Computed values

ZrAgGa2 [P4/mmm], P = 3 GPa by vdW-DF3-opt1 -> volume 16.8 Å³ per atom